crystal	symmetry	method	bulk modulus K [GPa]
intermetallic Co3Pd	Pmm2, #25	EAM (force field)	179